{"formula": "Ga3RhSc2", "sg": "No. 194", "xc": "GGA-PBEsol", "lowest optical phonon at the zone centre (negative if imaginary) [cm⁻¹]": 77.18}
{"formula": "InMgSc3", "sg": "No. 63", "xc": "PET-MAD-S 1.6 (machine-learned potential)", "lowest optical phonon at the zone centre (negative if imaginary) [cm⁻¹]": 84.48}